DFT results

## Cd3(BO3)2 [P-1]
r²SCAN results
avg. Bader vol. (Cd): 15.3 Å3
avg. Bader vol. (B): 1.6 Å3
avg. Bader vol. (O): 14.3 Å3

## Sc5Mg [Cm, no. 8]
r²SCAN results
avg. Bader vol. (Sc): 22.5 Å3
avg. Bader vol. (Mg): 23.8 Å3

## SrRuGa3 [C2/m, no. 12]
r²SCAN results
avg. Bader vol. (Sr): 19.3 Å3
avg. Bader vol. (Ru): 21.5 Å3
avg. Bader vol. (Ga): 20.1 Å3

## YMg2Cu4 [I4/mmm]
r²SCAN results
avg. Bader vol. (Y): 15.9 Å3
avg. Bader vol. (Mg): 6.0 Å3
avg. Bader vol. (Cu): 21.5 Å3

## Y2AuAl6Ge4 [R-3m]
r²SCAN results
avg. Bader vol. (Y): 16.6 Å3
avg. Bader vol. (Au): 39.4 Å3
avg. Bader vol. (Al): 8.4 Å3
avg. Bader vol. (Ge): 34.6 Å3

## C10H10BrClN2OS [P-1, no. 2]
r2SCAN+rVV10 results
avg. Bader vol. (C): 9.4 Å3
avg. Bader vol. (H): 5.3 Å3
avg. Bader vol. (O): 17.2 Å3
avg. Bader vol. (N): 13.9 Å3
avg. Bader vol. (S): 28.5 Å3
avg. Bader vol. (Br): 36.1 Å3

## SrCuMn2Se4 [Cmcm, no. 63]
r²SCAN results
avg. Bader vol. (Sr): 18.8 Å3
avg. Bader vol. (Cu): 13.1 Å3
avg. Bader vol. (Mn): 12.5 Å3
avg. Bader vol. (Se): 29.4 Å3

## NbGaAl2 [I-4m2, no. 119]
r²SCAN results
avg. Bader vol. (Nb): 19.1 Å3
avg. Bader vol. (Ga): 19.1 Å3
avg. Bader vol. (Al): 12.1 Å3

## Sc4Co2Sn5 [P2/m]
r²SCAN results
avg. Bader vol. (Sc): 11.8 Å3
avg. Bader vol. (Co): 19.0 Å3
avg. Bader vol. (Sn): 28.2 Å3

## CoCm2(SO4)2(TeO3)2 [P-1, no. 2]
r2SCAN+U results
avg. Bader vol. (Co): 8.9 Å3
⟨V_Bader⟩(Cm): 16.9 Å3
avg. Bader vol. (Te): 19.7 Å3
avg. Bader vol. (S): 3.5 Å3
avg. Bader vol. (O): 15.1 Å3

## Mg8Ir2Pt [Immm, no. 71]
r²SCAN results
avg. Bader vol. (Mg): 6.4 Å3
avg. Bader vol. (Ir): 47.9 Å3
avg. Bader vol. (Pt): 46.5 Å3

## Cr2ReO6 [P42/mnm]
r2SCAN+U results
avg. Bader vol. (Cr): 7.6 Å3
avg. Bader vol. (Re): 9.4 Å3
avg. Bader vol. (O): 11.3 Å3

## Y2HfCo9 [R-3m, no. 166]
r²SCAN results
avg. Bader vol. (Y): 14.1 Å3
avg. Bader vol. (Hf): 14.7 Å3
avg. Bader vol. (Co): 14.0 Å3

## CaY2IrO6 [P21/c]
r²SCAN results
avg. Bader vol. (Y): 12.7 Å3
avg. Bader vol. (Ca): 10.7 Å3
avg. Bader vol. (Ir): 12.2 Å3
avg. Bader vol. (O): 13.0 Å3

## CuZn2 [Cmcm, no. 63]
r²SCAN results
avg. Bader vol. (Cu): 12.6 Å3
avg. Bader vol. (Zn): 13.2 Å3

## NaClO2·3H2O [P-1, no. 2]
r2SCAN+rVV10 results
avg. Bader vol. (Na): 8.1 Å3
avg. Bader vol. (H): 1.8 Å3
avg. Bader vol. (Cl): 21.3 Å3
avg. Bader vol. (O): 17.8 Å3